Simulation summary

1. HfSnGe₂O₈ in Cm, monoclinic: rev-vdW-DF2 (remark: doubtful) hole mass (harmonic mean over directions) 6.407 m_e
2. Zn₃Te₂Cl₂ in I2₁3, cubic: PBEsol hole mass (harmonic mean over directions) 1.761 m_e, shear modulus (Hill average) 8.14 GPa, Young's modulus (Hill average) 22.27 GPa, elastic constant C11 30.64 GPa, elastic constant C12 26.82 GPa